Within r2SCAN+rVV10 shifted to the HSE06 gap, Ag$_2$MnGeSe$_4$ in Pmn2$_1$, No. 31 is found to have a calculated absorption onset energy minus bandgap of 0.10 eV, an absorption threshold for vertical transitions at α = 10 μm⁻¹ of 2.19 eV, a direct optical absorption coefficient α at λ = 589 nm of 7.9 per μm and an ideal solar cell efficiency η (thickness L = 0.5 μm, direct absorption) of 30.1 %.